{"formula": "regular Ge-Ge bond near the interface of GeO₂ on Ge(001) after nitridation of the GeO₂, with 2 H atoms added", "case": "1.1 Å into the Ge from interface 2", "xc": "DFT-r2SCAN", "remark": "one site in one model; shallow levels aren't counted", "charge state stable for all Fermi levels in the Ge band gap [e]": 0.00}
{"formula": "a Ge dangling bond (backed by three Ge) with added OH near the interface of Al2O3 on Ge(001)", "case": "0.3 Å into the Ge from interface 1, the upper (001) face of Ge against Al2O3", "xc": "DFT-HSE06", "remark": "one site in one model; shallow levels aren't counted; a lower structure may be missing; the passivant also bonds to other atoms; includes a wider rearrangement of the stack", "charge state stable for all Fermi levels in the Ge band gap [e]": 0.00}